compound, system, method, remark, wave number (harmonic) [1/cm]
Q³ α-cristobalite SiO2(101) surface (4.9 SiOH nm⁻²), "band of the O-C stretch of CH3 bonded to O (mixed with the Hf-O stretch of O bonded to C and Hf; the highest in wavenumber of 3 such; one mode per cell) at the reacting site before the step O-Hf(OMe)3* + H2O → O-Hf(OH)(OMe)2* + MeOH (earlier: Hf(OMe)4 monomer binds at O-H and loses OMe as MeOH), slab model with a cell area of 1.6 nm²", PBEsol, such values missed their lab check in r2SCAN+rVV10, 1210